Computed values

TASK on r²SCAN geometries predicts that P63mc 4H-SiC with 1.56% substitution of C by Al (7.6×10²⁰ cm⁻³) (periodically repeated neutral dopants, h site coordinated by 4 Si, r2SCAN lattice constants of the pristine host, site symmetry 3m, no SOC) (remark: not checked against measurements; another form is close in energy, and other methods may prefer it) has a shift on doping of the lowest level into which the valence band edge splits (majority spin) of -0.130 eV, a spectral weight of the lowest level into which the valence band edge splits (majority spin) of 82 %, a shift on doping of the second-lowest level into which the valence band edge splits (majority spin) of 1.174 eV and a spectral weight of the second-lowest level into which the valence band edge splits (majority spin) of 14 %.
r²SCAN+rVV10 predicts that Mg and Ta co-doped wurtzite AlN (25% and 12.5% of cation sites, respectively) (zero pressure, single Al30Mg12Ta6N48 SQS realization, uniform (no nucleation or domain walls) switching through the layered hexagonal structure) (remark: not checked against measurements) has a switching barrier of 70.1 meV per formula unit, an energy of the reversed state relative to the start, with the dopants left in place of -0.5 meV per formula unit and a spontaneous polarization (half the charge switched along c) of 122.3 μC/cm².
PBEsol (partly with r²SCAN force constants) + T-matrix and Boltzmann transport gives a Ti dopant on an In site in zinc-blende InP (net charge +1 per defect, number density 1 x 10^20/cm^3, scattering by free charge carriers excluded) (remark: the same calculation in r2SCAN missed its lab check on dopants that give free carriers) a mean phonon-defect scattering rate from the mass change alone (0.5 THz) of 0.020 ns⁻¹, a mean phonon-defect scattering rate from the mass change alone (1 THz) of 0.39 ns⁻¹, a mean phonon-defect scattering rate from the mass change alone (1.5 THz) of 3.4 ns⁻¹, a mean phonon-defect scattering rate from the mass change alone (2 THz) of 22 ns⁻¹ and a mean phonon-defect scattering rate from the mass change alone (3 THz) of 30 ns⁻¹.
r²SCAN+rVV10 gives a freestanding (11-20)-oriented α-Al2O3 (corundum structure, R-3c) film 6 cation layers thick (-2% biaxially strained bare slab, indexed to a 4.8 × 4.8 × 13.0 Å cell) (remark: not checked against measurements) a surface energy (mean of both faces, relative to the equally strained crystal) of 2.52 J/m2, an energy relative to the bulk α (corundum, R-3c) phase without strain of 477.5 meV per cation, an energy of the equally strained crystal that it was cut from relative to the bulk α (corundum, R-3c) phase without strain of 30.4 meV per cation and a magnitude of the difference between its faces' vacuum levels of 0.00 eV.
binary-encounter-Bethe (BEB) theory on Hartree-Fock orbitals with an ωB97M-V threshold gives gaseous Sc(MeCp)3 (name: tris(methylcyclopentadienyl)scandium) (remark: not checked against measurements; Hartree-Fock's electronic state may differ from DFT's) an electron-impact ionization rate coefficient (Maxwellian electrons, kT = 2 eV) of 2.6e-15 m³/s, an electron-impact ionization rate coefficient (Maxwellian electrons, kT = 3 eV) of 1.4e-14 m³/s, an electron-impact ionization rate coefficient (Maxwellian electrons, kT = 5 eV) of 7.2e-14 m³/s and an electron-impact ionization rate coefficient (Maxwellian electrons, kT = 10 eV) of 3.2e-13 m³/s.
rev-vdW-DF2//r²SCAN+rVV10 predicts that MoCl5 adsorbed on pristine (100) surface of TiC (surface cell area 1.21 nm²) (remark: not checked against measurements) has a molecular adsorption energy (negative if bound) of -4.02 eV.
DFT-HSE06 gives Ti on Si's site next to a vacancy of Si in 4H-SiC (P63mc) (4H polytype, charge -2, spin 1, on the hexagonal site of Si and the quasi-cubic site of Si, about Cs symmetry, nucleus: Si with 4 C at 1.84 to 1.90 Å, 3.7 Å from the atom with the most spin, mean of 2 alike) (remark: the isotropic part lacks core polarization) a principal ²⁹Si hyperfine value (smallest in size) of 10.9 MHz, a principal ²⁹Si hyperfine value (middle in size) of 11.9 MHz and a principal ²⁹Si hyperfine value (largest in size) of 12.4 MHz.
ωB97M-V//ωB97X-D3(BJ) predicts that the gas-phase ligand exchange GeCl4 + Al(N(CH3)2)3 → GeCl3N(CH3)2 + Al(N(CH3)2)2Cl has a Eckart tunneling factor at the highest transition state (100 °C) of 1, a Eckart tunneling factor at the highest transition state (200 °C) of 1, a Eckart tunneling factor at the highest transition state (300 °C) of 1 and a Eckart tunneling factor at the highest transition state (400 °C) of 1.
DFT-HSE06 predicts that a near-interfacial H_i defect in a heterostructure of HfO2/SiO2 on Si0.75Ge0.25(001) epitaxially strained to Si (6.6 Å from interface 4 on the Si0.75Ge0.25 side, bottom Si0.75Ge0.25(001) surface in contact with SiO2, bound to 2 Si in the +1 charge state and 1 Si in the -1 state) (remark: one site in one model) has a net spin moment (charge state -1) of 0.00 μB, a length of the H atom's shortest bond, to Si (charge state -1) of 1.65 Å and an intrinsic atomic orbital (IAO) charge of the H atom (charge state -1) of -0.23 e.
DD-r²SCAN gives a N self-interstitial in β-Si3N4 (P6_3/m, hexagonal) (total magnetic moment 1 μB for q = -2 and 0 μB for q = -3, metastable configuration at q = -3) (remark: one charge is never the lowest (negative U)) a transition level above valence band (-2/-3) of 4.68 eV and a transition level below conduction band (-2/-3) of 2.27 eV.
PBE0-D3(BJ)/SMD//B3LYP-D4 gives the aqueous cleavage of the Al-O bond of Al(OH)2(H2O)-OAl(OH)2(H2O) (a cluster model of Al2O3) by HBr (3 further explicit waters, etchant at 1 mol/L, its parts already together, direct path with no adduct) (remark: this method missed its lab check; the metal has fewer neighbors than in many solids, so may react far more easily than its film; the metal may hold too few waters; ωB97M-V's barriers on metals are below measured ones; forms with a further bridge, which can be much lower, were left out) a Gibbs energy barrier at 25 °C (largest rise from the reactants or any minimum reached first) of 53.8 kJ/mol and a log10 of the Eyring rate per bond in s⁻¹ (25 °C, 1 mol/L of preassociated etchant) of 3.4.
r²SCAN+rVV10 predicts that a freestanding HfO2 membrane with (110) faces and 8 cation layers, derived from the tetragonal P42/nmc polymorph (indexed with a = 3.6 Å, b = 3.6 Å, c = 5.2 Å, 2 × (O → 2 F) per 26 Å² surface cell on each side) (remark: not checked against measurements; it may have no barrier to the lower form; only metastable) has a spacing between cation layers 1 and 2 (counted from the face with the higher vacuum level) of 2.690 Å, a spacing between cation layers 2 and 3 (counted from the face with the higher vacuum level) of 2.361 Å, a spacing between cation layers 3 and 4 (counted from the face with the higher vacuum level) of 2.680 Å, a spacing between cation layers 4 and 5 (counted from the face with the higher vacuum level) of 2.459 Å, a spacing between cation layers 5 and 6 (counted from the face with the higher vacuum level) of 2.533 Å and a spacing between cation layers 6 and 7 (counted from the face with the higher vacuum level) of 2.474 Å.
r²SCAN+rVV10 predicts that one Re atom on a free-standing pristine PtSe2 monolayer with the octahedral 1T structure (adatom binding site, substrate supercell of 48 atoms) has a highest filled level relative to the vacuum (on the atom's side) of -5.22 eV and a lowest empty level relative to the vacuum (on the atom's side) of -4.80 eV.
B3LYP-D4/C-PCM with no outer waters gives the aqueous species Zn(OH)3(H2O)⁻ (distorted tetrahedral, singlet) a bond length from Zn to hydroxide of 1.944 Å and a bond length from Zn to water of 2.237 Å.
transition-state theory on optB88-vdW//r²SCAN+rVV10 predicts that HfI4 adsorbed on a full inhibitor layer of butylphosphonic acid (bound by BuPO3H2 → PC4H10O3* + ½ H2; 5.4 per nm²), less one molecule per cell, on bare (110) face of tungsten (1.48 nm² periodic slab, gas held at 10 Pa) (remark: not checked against measurements; the reference layer relaxed to a lower form; with estimated vibrations) has a log10 of the equilibrium fractional coverage by the intact molecule, ignoring reactions (250 °C) of -7.5.
r²SCAN+rVV10 + spin-orbit coupling gives isolated Na adatom on an unsupported 1T-HfS2 monolayer (remark: a shallow level, mostly set by the cell's size; depends on the cell's size; such values missed their lab check) a transition level above valence band (+1/0) of 1.34 eV, a transition level below conduction band (+1/0) of 0.22 eV and a transition level relative to the vacuum level (+1/0) of -5.30 eV.
r²SCAN+rVV10 predicts that the reaction N-H* + SiH(NMe2)3 → N-SiH(NMe2)2* + HNMe2 (first ligand exchange) on dimerized silicon (100)-(2×1) whose dimers each carry one hydrogen atom and one NH2 group, the latter always on the same side of the row (cell area 1.18 nm²) has a H-N distance at the transition state (a bond that the reaction forms) of 1.14 Å, a Si-N distance at the transition state (a bond that the reaction forms) of 2.45 Å, a N-H distance at the transition state (a bond that the reaction breaks) of 1.50 Å, a Si-N distance at the transition state (a bond that the reaction breaks) of 1.87 Å and a lower bound on the transition state's imaginary frequency of 352 cm-1.
DFT-HSE06 predicts that a Si dangling bond (backed by three Si) near the interface of Hf0.5Zr0.5O2/SiO2 on Si(001) (0.7 Å into the Si from interface 4, the lower (001) face of Si against SiO2) (remark: one site in one model; one charge is only metastable; this method failed its lab check) has a vertical level above valence band of Si (charge +1 to 0) of 0.27 eV, a relaxation energy after the vertical transition (charge +1 to 0) of 0.35 eV and a mass-weighted displacement ΔQ between the charge states (+1/0) of 2.9 amu^½ Å.
RPBE ΔSCF on r²SCAN+rVV10 geometries predicts that an F atom (in F6Mo; bonded to Mo; one of 2 alike) of reacted MoF6 (split into F5Mo (on N and Ta) and F (on Ta)) on distorted form of the adsorbate-free c-TaN(100) surface (θ = 0.65 nm⁻²) (remark: its lab check passed, but had no case like this; the thin slab distorts; the surface is metastable, as it has a lower form; the slab is probably too thin, so it may be 0.4 eV off; other products may be lower) has a core-level F 1s binding energy (from the Fermi level, calibrated to one measured line) of 683.50 eV.
rev-vdW-DF2 predicts that cyclo[CH(SiI3)CHCHCHCH] adsorbed on Si-terminated tetragonal MoSi2(112) (remark: this method missed its lab check) has an adsorption energy (negative if bound) of -2.15 eV and a formation energy (against HI(g), SiH4(g), CH4(g) and H2(g)) of 1.66 eV.
HSE06 + Boltzmann transport with a constant mean free path gives La4Al5Br2 (Cmmm) (r2SCAN structure, axes c < a < b) (remark: the same calculation in r2SCAN missed its lab check; so anisotropic that a polycrystal's value can lie far from the mean) an apparent carrier density from the size of the mean Hall coefficient at 295 K of 0.471 ×10²² cm⁻³ and a Hall mobility at 295 K per nm of mean free path of 2.47 cm²/(V s).
HSE06 on r²SCAN geometries gives a Zn atom (bonded to 5 O; 3.53 Å from the defect) at an O vacancy (charge 0; the missing O was bonded to 2 Ga and 1 Zn; nearest metals Ga at 1.5 Å, Ga at 1.8 Å, Zn at 2.7 Å, Ga at 3.4 Å and Zn at 3.5 Å) in In-Ga-Zn oxide (amorphous, 1:3:2 metal atomic ratio) (remark: such values missed their lab check; a learned potential made the glass) a quadrupole coupling C_Q of ⁶⁷Zn of -9.2 MHz.
PBE0-D3(BJ)/SMD//B3LYP-D4 with no outer waters predicts that the aqueous conversion of [In(C4H4NO2)(H2O)5]²⁺ (octahedral, singlet, ligand bound by 1 amide N) to [In(C4H4NO2)(H2O)6]²⁺ (pentagonal bipyramidal, singlet, ligand bound by 1 amide N) (balanced by liquid water; ligand, in any protonation state: succinimidate) (remark: not checked against measurements) has a standard Gibbs energy change at 25 °C of 28.7 kJ/mol.
RPBE//rev-vdW-DF2 predicts that Si-terminated Mo3Si(110) with an adlayer of O atoms (supercell area of 1.35 nm²) (remark: not checked against measurements; the surface itself rearranges) has a mean formation energy per adsorbate (11.8 per nm², against O2(g)) of -2.76 eV, a mean formation energy per adsorbate (14.8 per nm², against O2(g)) of -2.67 eV, a mean formation energy per adsorbate (16.3 per nm², against O2(g)) of -2.57 eV and a mean formation energy per adsorbate (20.7 per nm², against O2(g)) of -2.32 eV.
vdW-DF2 gives WF6 on clean Rh(111) (non-dissociative adsorption, θ = 1.01 nm⁻²) a shortest bond from adsorbate W to surface Rh of 2.42 Å.
transition-state theory on ωB97M-V//PBE0-D3(BJ) gives the gas-phase reaction Cd(NMe2)2 → CdH(NMe2) + MeN=CH2 (remark: not checked against measurements) a log10 of the high-pressure rate constant in s⁻¹ (200 °C) of -6.1, a log10 of the high-pressure rate constant in s⁻¹ (300 °C) of -2.7 and a log10 of the high-pressure rate constant in s⁻¹ (400 °C) of -0.3.
r²SCAN+rVV10 gives the reaction La-O + NH3 → La-NH2 + H-O of one molecule with one La-O bond in amorphous LaAlO3 network (one La–O bond (2.79 Å, chosen for a low saddle-point energy), La under attack 6-fold coordinated by O, leaving O 4-fold by La at 87°, 127° and 130° to the bond) (remark: a learned potential made the glass; other bonds change too) a zero-point correction to the energy of the molecule beside the bond before it reacts (relative to the free gas and the empty glass) of 0.17 eV.
DFT-PBEsol predicts that wurtzite Al0.75Sc0.25N with 8.33% Y on the cation sublattice ((0001) film with εxx = εyy = -1% in the film plane, one Al32Sc12Y4N48 SQS supercell, all dipoles reversed together via the layered hexagonal structure) (remark: not checked against measurements) has a switching barrier of 296.7 meV per formula unit and an energy of the reversed state relative to the start, with the dopants left in place of 12.8 meV per formula unit.
DD-r²SCAN predicts that a Fe dopant on a Ga site in monoclinic Ga2O3 (Ga site in a shell of 6 O, mean radius 2.00 Å, charge states +1 and 0 with net moments of 4 μB and 5 μB respectively) (remark: the spin is unsure; the carrier changes its orbital on the way; such barriers missed their lab check, and real ones can be far lower) has a classical capture barrier from the configuration-coordinate curves (electron capture at charge +1) of 1.92 eV.
optB86b-vdW on r²SCAN geometries gives vacancy-assisted Au migration in TiN (Fm-3m, cubic) (substitutional on the N site, paired with a N vacancy, chemical potentials limited by the elemental phases or spontaneous vacancy formation, competing compounds neglected) (remark: the same calculation in r2SCAN missed its lab check; diffusion in real samples may be far faster) an activation energy of diffusion with equilibrium vacancies (Ti-rich) of 3.40 eV and an activation energy of diffusion with equilibrium vacancies (N-rich) of 5.92 eV.
LC-ωPBE-D3(BJ)/SMD//B3LYP-D4 gives the aqueous cleavage of the Si-N bond of Si(OH)2F-NHSiH3 (a cluster model of silicon nitride) by water (helped by H3PO4) (3 further explicit waters, etchant at 1 mol/L, associative path) (remark: this method missed its lab check; the change with temperature is unreliable; ωB97M-V's Si-N barriers are far below those from measured etch rates) a log10 of the Eyring rate per bond in s⁻¹ (80 °C, 1 mol/L of etchant) of 5.5 and a log10 of the Eyring rate per bond in s⁻¹ (160 °C, 1 mol/L of etchant) of 4.7.
ωB97M-V/SMD//B3LYP-D4 with no outer waters gives aqueous [ZnF(OH)(H2O)3] (trigonal bipyramidal, singlet) an intrinsic atomic orbital charge on Zn of 1.56 e, an intrinsic atomic orbital charge on the F ligand of -0.88 e, an intrinsic atomic orbital charge on the hydroxide ligand of -0.84 e, a mean intrinsic atomic orbital charge per water ligand of 0.05 e and an intrinsic atomic orbital charge on the most positive H of 0.433 e.